DFT results

When the initial uptake of tris(dimethylamino)silane after the inhibitor (dimethylamino)trimethylsilane (100 Pa; a layer with a one-molecule gap in each cell wherever it stays) on bare Ru(0001) versus amorphous SiO2 with 4.1 OH per nm² (precursor at 10 Pa) is calculated with transition-state theory on r2SCAN+rVV10 (no better than guessing on published processes) (remark: this method missed its lab check on sticking probabilities; first steps on ideal surfaces, not a film's selectivity; one patch of a glass that a learned potential made; the slab has a lower form; this approach missed its lab check on selectivity; uptake on Ru(0001) may be too high; uptake on SiO2 is rough), the log10 of the uptake rate ratio of Ru(0001) to SiO2 at 150 °C is 11.1 and the log10 of the uptake rate ratio of Ru(0001) to SiO2 at 250 °C is 10.4.